formula; space group; theory; E_f [eV atom⁻¹]
BeCu2GeTe4; No. 82; DFT (PBEsol); -0.13
MgHgSn2As3P; No. 1; DFT (PBEsol); -0.14